{"formula": "bare (-111) surface of monoclinic ZrO2", "case": "surface Zr atom (bonded to 6 O, and to C of the adsorbate; 0.9 Å below the adsorbate-free surface's top heavy atom) beside intact adsorbed AlMe2Cl, adsorbate coverage of 0.75 per nm²", "xc": "PBEsol ΔSCF on r2SCAN+rVV10 geometries", "remark": "its lab check passed, but had no case like this; its calibration, in a metal, may not carry over; less sure for a transition metal in a compound", "core-level Zr 3d5/2 binding energy (from the vacuum level of the adsorbate-free surface, calibrated to one measured line) [eV]": 186.53}